| Compound | Space group | Theory | Result |
|---|---|---|---|
| orthorhombic K₂NiSb₂ | Cmcm, orthorhombic | HSE | calculated least direct gap 1.21 eV; calculated band gap with spin-orbit coupling 1.11 eV; calculated least direct gap with spin-orbit coupling 1.22 eV |
| cubic SrLaAgGe | F4̄3m, cubic | r²SCAN | unscreened plasma energy of free electrons 2.34 eV; lowest plasmon 8.70 eV; sunlight absorbed by an opaque piece 47 %; daylight through a 10 nm film 19 %; mean interband ε2 from 800 to 2500 nm 21 |
| tetragonal Ti₄Pt₅Al | P4/mmm, tetragonal | r²SCAN | reflectance (450 nm) 49 %; reflectance (550 nm) 53 %; reflectance (633 nm) 55 %; reflectance (650 nm) 55 % |
| monoclinic Mn₄O₇F | Cc, monoclinic | r2SCAN+U | nearest neighbours (Mn–O) 1.79 Å; nearest neighbours (Mn–F) 1.97 Å |
| Rb3Gd(PO4)2 | P-3m1 | r²SCAN | energy above hull 0.0 meV/atom; cohesive energy 5.32 eV/atom; density 4.33 g/cm³ |
| rhombohedral La₂RhAg | R3m, rhombohedral | r²SCAN | states at the Fermi level per eV per atom of its element (La 5d) 0.62; states at the Fermi level per eV per atom of its element (La 4f) 0.055; states at the Fermi level per eV per atom of its element (Rh 4d) 0.090; states at the Fermi level per eV per atom of its element (Ag 4d) 0.017 |
| Sc3RuRh2Ge3 | Amm2 | r²SCAN | mean Bader charge (Sc) 1.60 e; mean Bader charge (Ru) -0.78 e; mean Bader charge (Rh) -0.89 e; mean Bader charge (Ge) -0.75 e |
| tetragonal LaMgCu₂Zn | I4̄m2, tetragonal | r²SCAN | mean Bader charge (La) 1.42 e; mean Bader charge (Mg) 1.45 e; mean Bader charge (Cu) -1.14 e; mean Bader charge (Zn) -0.59 e |
| monoclinic Sc₄Rh₂Cu₃ | C2/m, monoclinic | r²SCAN | width of hyperbolic range 0.00 eV; mean interband ε2 from 800 to 2500 nm 44 |
| monoclinic TlSbO₂ | C2/c, monoclinic | r2SCAN+rVV10 | nearest neighbours (Sb–O) 2.01 Å; nearest neighbours (Tl–O) 2.59 Å |
| C12H15NO5 | P21 | r2SCAN+rVV10 | gap slope with pressure -125 meV/GPa; calculated gap slope with log volume 1.74 eV; calculated least direct gap slope with log volume 1.72 eV; hydrostatic bulk modulus 13.9 GPa |
| monoclinic Ba₃PAt₂ | C2/m, monoclinic | r2SCAN+rVV10 | formation energy -1.54 eV/atom |
| orthorhombic La₂Mg₅Ag₃ | Cmc2₁, orthorhombic | r²SCAN | states at the Fermi level per eV per atom of its element (La 5d) 1.69; states at the Fermi level per eV per atom of its element (La 4f) 0.13; states at the Fermi level per eV per atom of its element (Ag 4d) 0.044 |
| hexagonal Mn₂Fe | P6̄2m, hexagonal | r²SCAN | interband ε2 (3 eV) 12; interband ε2 (5 eV) 7.3 |
| SiH2Cl6 | C2/c | r2SCAN+rVV10 | volume 23.5 Å³/atom |
| triclinic Co₃TeO₈ | P1, triclinic | r2SCAN+U shifted to the HSE06 gap | refractive index at long wavelengths 2.83; electronic permittivity 8.02; refractive index at 589 nm 2.45; birefringence at long wavelengths 0.466; birefringence at 589 nm 1.693; onset of direct absorption at 1 per μm 1.35 eV |